Simulation summary

r2SCAN+rVV10 predicts that a surface Ti atom (bonded to 5 O, and to O of the adsorbate; 1.5 Å below the adsorbate-free surface's top heavy atom) beside the adsorbed product of the step O-H* + Ti(OEt)4 → O-Ti(OEt)3* + EtOH on (001)-oriented anatase TiO$_2$ after surface hydroxylation (4.7 × 10¹⁴ terminal OH groups/cm²) (areal coverage of 0.78 per square nanometer) (remark: the real surface's full reconstruction is left out; the product may have lower forms) has a d$_{min}$(Ti–O) of 1.81 angstrom, a length of the longest titanium–oxygen bond of 2.07 angstrom and a length of the Ti-O bond to the adsorbed species of 2.00 angstrom.